Within PBEsol, Si: the Si(001) surface with 1 C, 1 O and 2 H added, structure 2a4c8d is found to have an energy referenced to the starting point of -3.44 eV.